- Sc₄AlGa₃ [Cm], at p = 20 GPa: PET-OMAD-S (machine-learned potential) (remark: without LO-TO splitting) highest optical phonon frequency at Γ 428 1/cm
- Cu₂HgTiS₄ [I4̄2m]: r2SCAN (remark: without LO-TO splitting) highest optical phonon frequency at Γ 408 1/cm
- L21 GdPd₂In: r2SCAN (remark: without LO-TO splitting) highest optical phonon frequency at Γ 137 1/cm
- CaCrMnP₂ [I4̄m2], -3% isotropic strain within the (100) plane: PET-OMat-S (machine-learned potential) (remark: without LO-TO splitting) highest optical phonon frequency at Γ 417 1/cm
- CdHg₄SeTe₄ [R3m]: PET-OMAD-S (machine-learned potential) (remark: without LO-TO splitting) highest optical phonon frequency at Γ 177 1/cm
- LaTlO₃ [P6₃/mmc]: HSE06 (remark: without LO-TO splitting) highest optical phonon frequency at Γ 601 1/cm
- IF3 [Cmc21], at 2 GPa: rVV10 (remark: without LO-TO splitting) highest optical phonon frequency at Γ 545 1/cm
- RbAg₂F₃ [Immm]: PBEsol (remark: without LO-TO splitting) highest optical phonon frequency at Γ 299 1/cm